DFT results

According to r2SCAN+D3(BJ), C13H9BrN2O2Te in P2_1/c, no. 14 has a ⟨d⟩ from the Te site to its 2 NNs of 1.997 Å.